Relaxed structures from a DFT study of the reaction O-H* + InCp → O-In* + CpH (first ligand exchange) on hydroxylated rutile SnO2(110), with 4.7 terminal OH and 4.7 bridging OH per nm²

They can include metastable forms and reference structures, such as a clean host or a free molecule. Learned potentials proposed many of the starting structures, and made any amorphous part.

A slab (H24O108Sn48), relaxed in r2SCAN+rVV10 with the first 90 atoms held:
180
Lattice="11.7086 0 0 4.0184 10.9974 0 0 0 32.5" pbc="T T F"
H 0.828 0.143 6.003
H 3.453 1.976 6.006
H 6.062 3.806 6
H 8.692 5.643 6.003
H 11.317 7.475 6.007
H 13.927 9.304 6.001
O 2.922 1.295 6.444
O 5.537 3.125 6.444
O 8.164 4.962 6.444
O 10.786 6.794 6.445
O 13.402 8.622 6.445
O 4.319 10.459 6.444
H 6.565 1.755 6.693
H 9.187 3.588 6.692
H 11.807 5.422 6.694
H 2.718 7.256 6.695
H 5.341 9.089 6.694
H 7.963 10.921 6.693
O 7.095 1.01 7.107
O 9.716 2.843 7.107
O 12.337 4.676 7.109
O 3.249 6.51 7.108
O 5.871 8.343 7.108
O 8.492 10.176 7.108
O 9.669 0.12 8.24
O 12.29 1.953 8.241
O 3.202 3.786 8.242
O 5.824 5.618 8.24
O 8.445 7.452 8.241
O 11.066 9.284 8.242
Sn 2.659 1.777 8.392
Sn 5.279 3.61 8.392
Sn 7.901 5.443 8.391
Sn 10.522 7.275 8.392
Sn 13.143 9.109 8.392
Sn 4.056 10.942 8.392
Sn 8.5 1.793 8.464
Sn 11.122 3.626 8.466
Sn 2.034 5.459 8.466
Sn 4.655 7.292 8.465
Sn 7.277 9.125 8.466
Sn 9.898 10.958 8.466
O 4.719 1.633 8.638
O 7.339 3.466 8.635
O 9.961 5.299 8.638
O 12.582 7.132 8.638
O 3.494 8.965 8.635
O 6.116 10.798 8.637
O 7.262 0.776 9.745
O 9.883 2.609 9.745
O 12.504 4.442 9.746
O 3.417 6.274 9.746
O 6.038 8.107 9.745
O 8.659 9.94 9.746
O 11.658 0.071 10.449
O 5.192 3.738 10.449
O 7.813 5.57 10.449
O 2.571 1.904 10.45
O 10.434 7.403 10.45
O 13.056 9.236 10.45
Sn 1.314 0.911 11.747
O 5.114 1.058 11.712
Sn 3.936 2.744 11.747
O 7.735 2.891 11.712
Sn 6.556 4.577 11.747
O 10.356 4.724 11.713
Sn 9.178 6.41 11.747
O 12.977 6.557 11.713
Sn 11.799 8.243 11.747
O 3.89 8.39 11.713
Sn 14.42 10.076 11.748
O 6.511 10.223 11.714
Sn 7.173 0.904 11.802
Sn 9.794 2.737 11.802
Sn 12.415 4.57 11.802
Sn 3.328 6.403 11.802
Sn 5.949 8.236 11.802
Sn 8.57 10.069 11.802
O 9.226 0.759 11.857
O 11.847 2.592 11.857
O 2.76 4.425 11.858
O 5.381 6.258 11.858
O 8.002 8.091 11.858
O 10.623 9.924 11.857
O 2.657 1.782 13.054
O 5.278 3.615 13.054
O 7.899 5.448 13.054
O 10.52 7.28 13.054
O 13.141 9.114 13.054
O 4.054 10.947 13.054
O 7.123 0.978 13.847
O 9.743 2.809 13.847
O 12.368 4.643 13.847
O 3.28 6.474 13.85
O 8.517 10.139 13.846
O 5.898 8.306 13.85
O 9.64 0.165 15.042
O 12.262 1.996 15.046
O 3.177 3.831 15.047
O 5.797 5.663 15.046
O 8.416 7.497 15.046
O 11.041 9.331 15.04
Sn 5.846 0.013 15.144
Sn 11.694 0.018 15.101
Sn 2.606 1.854 15.101
Sn 5.229 3.685 15.1
Sn 11.087 3.679 15.149
Sn 7.85 5.517 15.098
Sn 10.47 7.353 15.099
Sn 13.093 9.184 15.101
O 4.666 1.698 15.194
Sn 8.466 1.845 15.156
O 7.287 3.53 15.186
O 9.909 5.366 15.19
Sn 13.71 5.514 15.159
O 12.529 7.198 15.188
Sn 4.621 7.344 15.162
O 3.442 9.03 15.19
Sn 7.239 9.177 15.158
O 6.065 10.865 15.189
O 9.831 2.684 16.45
O 12.454 4.507 16.445
O 8.621 10.012 16.445
O 7.204 0.85 16.453
O 3.364 6.354 16.46
O 5.98 8.191 16.46
O 11.603 0.135 17.155
O 2.52 1.982 17.162
O 5.146 3.806 17.157
O 7.762 5.639 17.151
O 10.38 7.489 17.154
O 13.006 9.315 17.158
O 12.915 6.611 18.229
O 6.487 10.309 18.235
O 5.061 1.116 18.301
O 7.681 2.957 18.261
O 10.307 4.786 18.256
O 3.844 8.452 18.298
Sn 1.276 0.954 18.429
Sn 3.903 2.797 18.433
Sn 6.521 4.635 18.437
Sn 9.146 6.456 18.425
Sn 11.773 8.288 18.433
Sn 7.126 0.981 18.507
Sn 9.743 2.81 18.506
Sn 12.366 4.639 18.498
Sn 3.273 6.476 18.527
Sn 5.896 8.314 18.525
Sn 8.524 10.13 18.495
Sn 14.386 10.122 18.453
O 7.976 8.122 18.641
O 9.199 0.802 18.659
O 11.82 2.632 18.655
O 2.732 4.461 18.654
O 5.351 6.304 18.658
O 10.6 9.968 18.696
O 2.668 1.765 19.803
O 5.303 3.582 19.794
O 7.934 5.41 19.789
O 10.545 7.246 19.795
O 13.169 9.061 19.797
O 4.093 10.903 19.792
H 5.84 2.849 20.212
H 8.465 4.663 20.201
H 11.075 6.497 20.204
H 13.697 8.295 20.203
H 4.63 10.138 20.195
H 3.157 1.069 20.295
O 12.102 5.127 20.447
O 5.618 8.839 20.447
O 6.923 1.505 20.459
O 9.488 3.296 20.453
O 2.89 6.922 20.45
O 8.176 10.44 20.473
H 2.304 6.246 20.824
H 6.45 9.234 20.757
H 8.944 2.621 20.885
H 11.582 4.444 20.893
H 6.484 0.816 20.97
H 8.783 9.963 21.049

A slab (H23InO108Sn48), relaxed in r2SCAN+rVV10 with the first 90 atoms held:
180
Lattice="11.7086 0 0 4.0184 10.9974 0 0 0 32.5" pbc="T T F"
H 0.828 0.143 6.004
H 3.453 1.976 6.006
H 6.062 3.806 6
H 8.692 5.643 6.003
H 11.317 7.475 6.007
H 13.927 9.304 6.001
O 2.922 1.295 6.444
O 5.537 3.125 6.444
O 8.164 4.962 6.444
O 10.786 6.794 6.445
O 13.402 8.622 6.445
O 4.319 10.459 6.444
H 6.565 1.755 6.693
H 9.187 3.588 6.692
H 11.807 5.422 6.694
H 2.718 7.256 6.695
H 5.341 9.089 6.694
H 7.963 10.921 6.693
O 7.095 1.01 7.107
O 9.716 2.843 7.107
O 12.337 4.676 7.109
O 3.249 6.51 7.108
O 5.871 8.343 7.108
O 8.492 10.176 7.108
O 9.669 0.12 8.24
O 12.29 1.953 8.241
O 3.202 3.786 8.242
O 5.824 5.619 8.24
O 8.445 7.452 8.241
O 11.066 9.284 8.242
Sn 2.659 1.777 8.392
Sn 5.279 3.61 8.392
Sn 7.901 5.443 8.391
Sn 10.522 7.275 8.392
Sn 13.143 9.109 8.392
Sn 4.056 10.942 8.392
Sn 8.5 1.793 8.464
Sn 11.122 3.626 8.466
Sn 2.034 5.459 8.466
Sn 4.655 7.292 8.465
Sn 7.277 9.125 8.466
Sn 9.898 10.958 8.466
O 4.719 1.633 8.638
O 7.339 3.466 8.635
O 9.961 5.299 8.638
O 12.582 7.132 8.639
O 3.494 8.965 8.635
O 6.116 10.798 8.637
O 7.262 0.776 9.745
O 9.883 2.609 9.745
O 12.504 4.442 9.746
O 3.417 6.274 9.745
O 6.038 8.107 9.745
O 8.659 9.94 9.746
O 11.658 0.071 10.449
O 2.571 1.904 10.45
O 5.192 3.738 10.449
O 7.813 5.571 10.449
O 10.434 7.403 10.45
O 13.055 9.236 10.45
Sn 1.314 0.911 11.747
O 5.114 1.058 11.712
Sn 3.936 2.744 11.747
O 7.735 2.891 11.712
Sn 6.556 4.577 11.747
O 10.356 4.724 11.713
Sn 9.178 6.41 11.747
O 12.977 6.557 11.713
Sn 11.799 8.243 11.747
O 3.89 8.39 11.713
Sn 14.42 10.076 11.748
O 6.511 10.223 11.714
Sn 7.173 0.905 11.802
Sn 9.794 2.737 11.802
Sn 12.415 4.57 11.802
Sn 3.328 6.403 11.802
Sn 5.949 8.236 11.802
Sn 8.57 10.069 11.803
O 9.226 0.759 11.857
O 11.847 2.592 11.857
O 2.76 4.425 11.858
O 5.381 6.258 11.858
O 8.002 8.091 11.858
O 10.623 9.924 11.857
O 2.657 1.782 13.054
O 5.278 3.615 13.054
O 7.899 5.448 13.054
O 10.52 7.281 13.055
O 13.141 9.114 13.055
O 4.054 10.947 13.054
O 7.122 0.977 13.847
O 9.743 2.811 13.848
O 12.366 4.645 13.849
O 3.279 6.467 13.849
O 5.901 8.302 13.846
O 8.527 10.137 13.846
O 9.641 0.165 15.043
O 12.264 2 15.037
O 5.795 5.662 15.05
O 8.419 7.496 15.048
Sn 11.697 0.02 15.097
Sn 2.603 1.848 15.112
Sn 5.226 3.682 15.1
O 3.172 3.828 15.06
Sn 7.85 5.516 15.099
Sn 4.619 7.342 15.148
Sn 10.474 7.35 15.098
Sn 7.245 9.177 15.145
Sn 13.096 9.185 15.102
O 11.042 9.33 15.055
Sn 5.845 0.014 15.153
O 4.662 1.697 15.192
Sn 8.467 1.846 15.155
O 7.286 3.531 15.191
Sn 11.088 3.679 15.155
O 9.909 5.364 15.191
Sn 13.709 5.513 15.16
O 12.533 7.199 15.189
O 3.445 9.027 15.183
O 6.068 10.859 15.18
O 7.203 0.857 16.448
O 5.983 8.186 16.445
O 9.831 2.687 16.453
O 12.45 4.523 16.456
O 3.364 6.361 16.461
O 8.597 10.022 16.45
O 11.625 0.135 17.137
O 2.502 1.946 17.181
O 5.133 3.802 17.156
O 7.76 5.642 17.155
O 10.398 7.47 17.153
O 13.036 9.301 17.162
O 5.056 1.117 18.271
O 7.684 2.957 18.266
O 10.304 4.785 18.276
O 12.934 6.622 18.279
O 3.868 8.449 18.338
O 6.461 10.263 18.337
Sn 3.888 2.784 18.435
Sn 6.521 4.616 18.429
Sn 9.152 6.453 18.428
Sn 11.773 8.299 18.429
Sn 14.405 10.148 18.443
Sn 1.251 0.936 18.492
Sn 7.117 0.982 18.504
Sn 9.748 2.803 18.513
Sn 12.366 4.645 18.512
Sn 3.284 6.474 18.522
Sn 5.915 8.296 18.489
Sn 8.528 10.135 18.507
O 9.178 0.807 18.641
O 7.994 8.125 18.634
O 10.604 9.967 18.643
O 11.822 2.649 18.667
O 2.735 4.468 18.669
O 5.359 6.288 18.669
O 2.689 1.74 19.822
O 5.302 3.571 19.793
O 7.921 5.417 19.798
O 10.551 7.249 19.791
O 13.17 9.076 19.803
O 4.042 10.915 19.779
H 3.225 1.003 20.229
H 5.832 2.823 20.203
H 8.451 4.669 20.208
H 11.082 6.507 20.206
H 13.684 8.303 20.185
O 6.856 1.451 20.459
O 9.469 3.282 20.463
O 12.113 5.134 20.465
O 2.998 6.96 20.481
O 5.854 8.489 20.546
O 8.322 10.603 20.47
H 6.308 0.771 20.879
H 8.92 2.606 20.885
H 11.588 4.453 20.907
H 2.431 6.297 20.903
H 5.874 7.6 20.927
H 7.876 9.877 20.925
In 4.259 9.726 21.659

A slab (H23InO108Sn48), relaxed in r2SCAN+rVV10 with the first 90 atoms held:
180
Lattice="11.7086 0 0 4.0184 10.9974 0 0 0 32.5" pbc="T T F"
H 0.828 0.143 6.004
H 3.453 1.976 6.006
H 6.062 3.806 6
H 8.692 5.643 6.003
H 11.317 7.475 6.007
H 13.927 9.304 6.001
O 2.922 1.295 6.444
O 5.537 3.125 6.444
O 8.164 4.962 6.444
O 10.786 6.794 6.445
O 13.402 8.622 6.445
O 4.319 10.459 6.444
H 6.565 1.755 6.693
H 9.187 3.588 6.692
H 11.807 5.422 6.694
H 2.718 7.256 6.695
H 5.341 9.089 6.694
H 7.963 10.921 6.693
O 7.095 1.01 7.107
O 9.716 2.843 7.107
O 12.337 4.676 7.109
O 3.249 6.51 7.108
O 5.871 8.343 7.108
O 8.492 10.176 7.108
O 9.669 0.12 8.24
O 12.29 1.953 8.241
O 3.202 3.786 8.242
O 5.824 5.619 8.24
O 8.445 7.452 8.241
O 11.066 9.284 8.242
Sn 2.659 1.777 8.392
Sn 5.279 3.61 8.392
Sn 7.901 5.443 8.391
Sn 10.522 7.275 8.392
Sn 13.143 9.109 8.392
Sn 4.056 10.942 8.392
Sn 8.5 1.793 8.464
Sn 11.122 3.626 8.466
Sn 2.034 5.459 8.466
Sn 4.655 7.292 8.465
Sn 7.277 9.125 8.466
Sn 9.898 10.958 8.466
O 4.719 1.633 8.638
O 7.339 3.466 8.635
O 9.961 5.299 8.638
O 12.582 7.132 8.639
O 3.494 8.965 8.635
O 6.116 10.798 8.637
O 7.262 0.776 9.745
O 9.883 2.609 9.745
O 12.504 4.442 9.746
O 3.417 6.274 9.745
O 6.038 8.107 9.745
O 8.659 9.94 9.746
O 11.658 0.071 10.449
O 2.571 1.904 10.45
O 5.192 3.738 10.449
O 7.813 5.571 10.449
O 10.434 7.403 10.45
O 13.055 9.236 10.45
Sn 1.314 0.911 11.747
O 5.114 1.058 11.712
Sn 3.936 2.744 11.747
O 7.735 2.891 11.712
Sn 6.556 4.577 11.747
O 10.356 4.724 11.713
Sn 9.178 6.41 11.747
O 12.977 6.557 11.713
Sn 11.799 8.243 11.747
O 3.89 8.39 11.713
Sn 14.42 10.076 11.748
O 6.511 10.223 11.714
Sn 7.173 0.905 11.802
Sn 9.794 2.737 11.802
Sn 12.415 4.57 11.802
Sn 3.328 6.403 11.802
Sn 5.949 8.236 11.802
Sn 8.57 10.069 11.803
O 9.226 0.759 11.857
O 11.847 2.592 11.857
O 2.76 4.425 11.858
O 5.381 6.258 11.858
O 8.002 8.091 11.858
O 10.623 9.924 11.857
O 2.657 1.782 13.054
O 5.278 3.615 13.054
O 7.899 5.448 13.054
O 10.52 7.281 13.055
O 13.141 9.114 13.055
O 4.054 10.947 13.054
O 7.132 0.972 13.847
O 9.739 2.816 13.847
O 12.359 4.648 13.849
O 3.269 6.481 13.846
O 5.897 8.299 13.842
O 8.53 10.137 13.845
O 12.259 2.001 15.031
O 3.174 3.838 15.027
O 8.416 7.496 15.042
O 11.04 9.33 15.049
Sn 11.702 0.026 15.113
O 9.649 0.166 15.061
Sn 2.607 1.855 15.1
Sn 5.22 3.679 15.114
Sn 7.845 5.517 15.097
O 5.79 5.659 15.055
Sn 4.616 7.341 15.143
Sn 10.47 7.352 15.099
Sn 7.243 9.179 15.13
Sn 13.095 9.186 15.1
Sn 5.849 0.015 15.152
O 4.671 1.692 15.172
Sn 8.467 1.848 15.153
O 7.282 3.532 15.2
Sn 11.087 3.68 15.157
O 9.905 5.367 15.198
Sn 13.705 5.511 15.155
O 12.528 7.2 15.196
O 3.448 9.034 15.202
O 6.067 10.856 15.174
O 7.215 0.845 16.45
O 9.827 2.689 16.45
O 5.998 8.177 16.435
O 8.603 10.002 16.448
O 12.448 4.528 16.458
O 3.355 6.37 16.45
O 2.528 1.969 17.124
O 11.654 0.153 17.182
O 5.108 3.781 17.177
O 7.747 5.658 17.155
O 10.371 7.491 17.16
O 13.012 9.308 17.158
O 5.085 1.115 18.274
O 7.682 2.955 18.256
O 10.304 4.793 18.261
O 12.92 6.631 18.293
O 3.849 8.464 18.297
O 6.461 10.25 18.315
Sn 6.502 4.611 18.419
Sn 9.147 6.445 18.421
Sn 11.764 8.299 18.44
Sn 14.397 10.145 18.421
Sn 1.326 0.997 18.498
Sn 7.13 0.977 18.506
Sn 3.858 2.763 18.509
Sn 9.741 2.816 18.507
Sn 12.369 4.638 18.522
Sn 3.271 6.478 18.505
Sn 5.894 8.294 18.465
Sn 8.517 10.167 18.488
O 9.203 0.807 18.647
O 5.351 6.297 18.631
O 11.796 2.649 18.657
O 2.728 4.496 18.665
O 10.594 9.961 18.671
O 7.982 8.123 18.779
O 2.696 1.718 19.763
O 5.313 3.592 19.814
O 7.914 5.415 19.791
O 10.535 7.247 19.806
O 13.175 9.096 19.793
O 4.055 10.93 19.819
H 5.841 2.857 20.234
H 8.442 4.661 20.202
H 11.071 6.494 20.211
H 13.705 8.362 20.212
H 4.551 10.226 20.285
O 6.917 1.458 20.464
O 9.449 3.301 20.454
O 12.074 5.14 20.464
O 3.09 6.985 20.466
O 5.683 8.568 20.506
O 8.323 10.372 20.519
H 3.711 0.149 20.614
H 5 7.943 20.815
H 6.446 0.753 20.928
H 8.897 2.623 20.872
H 11.551 4.454 20.902
H 2.608 6.297 20.946
In 7.812 8.35 21.532

A slab (H23InO108Sn48), relaxed in r2SCAN+rVV10 with the first 90 atoms held:
180
Lattice="11.7086 0 0 4.0184 10.9974 0 0 0 32.5" pbc="T T F"
H 0.828 0.143 6.004
H 3.453 1.976 6.006
H 6.062 3.806 6
H 8.692 5.643 6.003
H 11.317 7.475 6.007
H 13.927 9.304 6.001
O 2.922 1.295 6.444
O 5.537 3.125 6.444
O 8.164 4.962 6.444
O 10.786 6.794 6.445
O 13.402 8.622 6.445
O 4.319 10.459 6.444
H 6.565 1.755 6.693
H 9.187 3.588 6.692
H 11.807 5.422 6.694
H 2.718 7.256 6.695
H 5.341 9.089 6.694
H 7.963 10.921 6.693
O 7.095 1.01 7.107
O 9.716 2.843 7.107
O 12.337 4.676 7.109
O 3.249 6.51 7.108
O 5.871 8.343 7.108
O 8.492 10.176 7.108
O 9.669 0.12 8.24
O 12.29 1.953 8.241
O 3.202 3.786 8.242
O 5.824 5.619 8.24
O 8.445 7.452 8.241
O 11.066 9.284 8.242
Sn 2.659 1.777 8.392
Sn 5.279 3.61 8.392
Sn 7.901 5.443 8.391
Sn 10.522 7.275 8.392
Sn 13.143 9.109 8.392
Sn 4.056 10.942 8.392
Sn 8.5 1.793 8.464
Sn 11.122 3.626 8.466
Sn 2.034 5.459 8.466
Sn 4.655 7.292 8.465
Sn 7.277 9.125 8.466
Sn 9.898 10.958 8.466
O 4.719 1.633 8.638
O 7.339 3.466 8.635
O 9.961 5.299 8.638
O 12.582 7.132 8.639
O 3.494 8.965 8.635
O 6.116 10.798 8.637
O 7.262 0.776 9.745
O 9.883 2.609 9.745
O 12.504 4.442 9.746
O 3.417 6.274 9.745
O 6.038 8.107 9.745
O 8.659 9.94 9.746
O 11.658 0.071 10.449
O 2.571 1.904 10.45
O 5.192 3.738 10.449
O 7.813 5.571 10.449
O 10.434 7.403 10.45
O 13.055 9.236 10.45
Sn 1.314 0.911 11.747
O 5.114 1.058 11.712
Sn 3.936 2.744 11.747
O 7.735 2.891 11.712
Sn 6.556 4.577 11.747
O 10.356 4.724 11.713
Sn 9.178 6.41 11.747
O 12.977 6.557 11.713
Sn 11.799 8.243 11.747
O 3.89 8.39 11.713
Sn 14.42 10.076 11.748
O 6.511 10.223 11.714
Sn 7.173 0.905 11.802
Sn 9.794 2.737 11.802
Sn 12.415 4.57 11.802
Sn 3.328 6.403 11.802
Sn 5.949 8.236 11.802
Sn 8.57 10.069 11.803
O 9.226 0.759 11.857
O 11.847 2.592 11.857
O 2.76 4.425 11.858
O 5.381 6.258 11.858
O 8.002 8.091 11.858
O 10.623 9.924 11.857
O 2.657 1.782 13.054
O 5.278 3.615 13.054
O 7.899 5.448 13.054
O 10.52 7.281 13.055
O 13.141 9.114 13.055
O 4.054 10.947 13.054
O 7.124 0.979 13.846
O 9.745 2.81 13.849
O 12.367 4.645 13.85
O 3.28 6.465 13.849
O 5.902 8.3 13.846
O 8.525 10.134 13.844
O 9.639 0.165 15.045
O 12.265 2.001 15.041
Sn 5.846 0.013 15.14
Sn 11.698 0.019 15.097
Sn 2.603 1.848 15.117
Sn 5.227 3.68 15.101
O 3.173 3.827 15.066
Sn 7.85 5.514 15.097
O 5.794 5.659 15.053
Sn 4.619 7.341 15.15
Sn 10.475 7.351 15.096
O 8.419 7.496 15.052
Sn 7.243 9.176 15.149
Sn 13.097 9.184 15.102
O 11.044 9.331 15.053
O 4.661 1.695 15.198
Sn 8.468 1.846 15.157
O 7.285 3.528 15.186
Sn 11.09 3.68 15.156
O 9.91 5.365 15.19
Sn 13.709 5.513 15.16
O 12.533 7.199 15.19
O 3.444 9.026 15.183
O 6.07 10.86 15.177
O 5.975 8.193 16.447
O 8.61 10.026 16.444
O 7.193 0.854 16.45
O 9.831 2.688 16.452
O 12.454 4.524 16.459
O 3.358 6.367 16.462
O 11.626 0.129 17.133
O 7.764 5.629 17.147
O 2.503 1.943 17.194
O 5.137 3.788 17.161
O 10.405 7.472 17.151
O 13.034 9.3 17.165
O 5.056 1.108 18.337
O 7.68 2.957 18.259
O 10.311 4.783 18.262
O 12.941 6.621 18.298
O 6.481 10.276 18.31
Sn 3.887 2.785 18.439
Sn 6.522 4.62 18.432
Sn 9.155 6.444 18.417
Sn 11.772 8.295 18.428
O 3.872 8.449 18.368
Sn 14.406 10.152 18.445
Sn 1.244 0.921 18.504
Sn 7.122 0.986 18.503
Sn 9.75 2.803 18.51
Sn 12.369 4.641 18.518
Sn 3.288 6.474 18.524
Sn 5.923 8.286 18.498
Sn 8.526 10.12 18.491
O 9.178 0.807 18.623
O 5.354 6.285 18.637
O 8.002 8.112 18.577
O 11.824 2.645 18.664
O 2.739 4.47 18.687
O 10.599 9.97 18.699
O 2.675 1.757 19.838
O 5.294 3.58 19.799
O 7.933 5.409 19.784
O 10.547 7.249 19.791
O 13.147 9.087 19.806
O 4.035 10.898 19.785
H 5.822 2.854 20.23
H 8.463 4.662 20.196
H 11.076 6.503 20.206
H 13.655 8.314 20.189
H 3.177 1.056 20.305
O 6.962 1.509 20.466
O 9.473 3.283 20.457
O 12.091 5.125 20.468
O 3.028 7.021 20.484
O 5.934 8.528 20.524
O 8.154 10.34 20.491
H 6.736 9.065 20.705
H 8.892 2.619 20.857
H 11.551 4.445 20.895
H 6.652 0.789 21.023
H 2.544 6.349 20.984
H 8.886 10.034 21.036
In 4.174 9.432 21.578

A slab (H23InO108Sn48), relaxed in r2SCAN+rVV10 with the first 90 atoms held:
180
Lattice="11.7086 0 0 4.0184 10.9974 0 0 0 32.5" pbc="T T F"
H 0.828 0.143 6.003
H 3.453 1.976 6.006
H 6.062 3.806 6
H 8.692 5.643 6.003
H 11.317 7.475 6.007
H 13.927 9.304 6.001
O 2.922 1.295 6.444
O 5.537 3.125 6.444
O 8.164 4.962 6.444
O 10.786 6.794 6.445
O 13.402 8.622 6.445
O 4.319 10.459 6.444
H 6.565 1.755 6.693
H 9.187 3.588 6.692
H 11.807 5.422 6.694
H 2.718 7.256 6.695
H 5.341 9.089 6.694
H 7.963 10.921 6.693
O 7.095 1.01 7.107
O 9.716 2.843 7.107
O 12.337 4.676 7.109
O 3.249 6.51 7.108
O 5.871 8.343 7.108
O 8.492 10.176 7.108
O 9.669 0.12 8.24
O 12.29 1.953 8.241
O 3.202 3.786 8.242
O 5.824 5.618 8.24
O 8.445 7.452 8.241
O 11.066 9.284 8.242
Sn 2.659 1.777 8.392
Sn 5.279 3.61 8.392
Sn 7.901 5.443 8.391
Sn 10.522 7.275 8.392
Sn 13.143 9.109 8.392
Sn 4.056 10.942 8.392
Sn 8.5 1.793 8.464
Sn 11.122 3.626 8.466
Sn 2.034 5.459 8.466
Sn 4.655 7.292 8.465
Sn 7.277 9.125 8.466
Sn 9.898 10.958 8.466
O 4.719 1.633 8.638
O 7.339 3.466 8.635
O 9.961 5.299 8.638
O 12.582 7.132 8.638
O 3.494 8.965 8.635
O 6.116 10.798 8.637
O 7.262 0.776 9.745
O 9.883 2.609 9.745
O 12.504 4.442 9.746
O 3.417 6.274 9.746
O 6.038 8.107 9.745
O 8.659 9.94 9.746
O 11.658 0.071 10.449
O 5.192 3.738 10.449
O 7.813 5.57 10.449
O 2.571 1.904 10.45
O 10.434 7.403 10.45
O 13.056 9.236 10.45
Sn 1.314 0.911 11.747
O 5.114 1.058 11.712
Sn 3.936 2.744 11.747
O 7.735 2.891 11.712
Sn 6.556 4.577 11.747
O 10.356 4.724 11.713
Sn 9.178 6.41 11.747
O 12.977 6.557 11.713
Sn 11.799 8.243 11.747
O 3.89 8.39 11.713
Sn 14.42 10.076 11.748
O 6.511 10.223 11.714
Sn 7.173 0.904 11.802
Sn 9.794 2.737 11.802
Sn 12.415 4.57 11.802
Sn 3.328 6.403 11.802
Sn 5.949 8.236 11.802
Sn 8.57 10.069 11.802
O 9.226 0.759 11.857
O 11.847 2.592 11.857
O 2.76 4.425 11.858
O 5.381 6.258 11.858
O 8.002 8.091 11.858
O 10.623 9.924 11.857
O 2.657 1.782 13.054
O 5.278 3.615 13.054
O 7.899 5.448 13.054
O 10.52 7.28 13.054
O 13.141 9.114 13.054
O 4.054 10.947 13.054
O 7.13 0.972 13.846
O 9.743 2.81 13.847
O 12.364 4.643 13.848
O 3.278 6.478 13.849
O 5.9 8.3 13.849
O 8.523 10.135 13.846
O 12.262 1.998 15.042
O 3.176 3.833 15.037
O 8.417 7.495 15.049
O 11.041 9.328 15.048
Sn 5.847 0.012 15.145
Sn 11.699 0.021 15.102
O 9.645 0.166 15.055
Sn 2.61 1.853 15.097
Sn 5.224 3.681 15.112
Sn 7.848 5.515 15.099
O 5.793 5.661 15.06
Sn 10.471 7.349 15.099
Sn 7.241 9.175 15.148
Sn 13.095 9.183 15.098
O 4.671 1.694 15.18
Sn 8.466 1.847 15.153
O 7.283 3.53 15.192
Sn 11.088 3.679 15.154
O 9.907 5.364 15.191
Sn 13.71 5.511 15.154
O 12.53 7.197 15.191
Sn 4.621 7.346 15.159
O 3.446 9.032 15.189
O 6.067 10.86 15.183
O 9.824 2.69 16.448
O 8.604 10.02 16.445
O 7.2 0.858 16.45
O 12.453 4.52 16.453
O 3.363 6.356 16.454
O 5.986 8.195 16.46
O 2.537 1.967 17.137
O 11.639 0.137 17.162
O 5.124 3.778 17.18
O 7.755 5.635 17.156
O 10.382 7.475 17.155
O 13.019 9.303 17.152
O 5.064 1.098 18.338
O 7.677 2.949 18.271
O 10.306 4.79 18.267
O 12.926 6.618 18.275
O 3.847 8.455 18.276
O 6.489 10.282 18.34
Sn 1.3 0.983 18.444
Sn 6.51 4.617 18.435
Sn 9.143 6.449 18.428
Sn 11.774 8.286 18.427
Sn 14.395 10.131 18.429
Sn 7.132 0.971 18.506
Sn 3.872 2.77 18.49
Sn 9.739 2.815 18.504
Sn 12.37 4.636 18.513
Sn 3.278 6.478 18.511
Sn 5.905 8.306 18.521
Sn 8.536 10.128 18.49
O 9.207 0.802 18.643
O 11.8 2.639 18.641
O 10.616 9.958 18.635
O 2.735 4.483 18.665
O 5.356 6.3 18.668
O 7.98 8.121 18.669
O 2.645 1.753 19.778
O 5.311 3.572 19.822
O 7.924 5.403 19.792
O 10.543 7.25 19.797
O 13.173 9.081 19.79
O 4.084 10.907 19.804
H 5.847 2.835 20.227
H 8.454 4.656 20.203
H 11.073 6.503 20.207
H 13.705 8.338 20.205
H 4.598 10.133 20.186
O 6.924 1.439 20.471
O 9.475 3.284 20.459
O 12.092 5.116 20.463
O 3.025 6.969 20.464
O 5.615 8.787 20.481
O 8.474 10.322 20.546
H 6.479 0.711 20.925
H 8.926 2.605 20.877
H 11.543 4.44 20.886
H 2.498 6.288 20.906
H 5.044 8.122 20.895
H 8.486 9.433 20.927
In 2.871 0.575 21.659
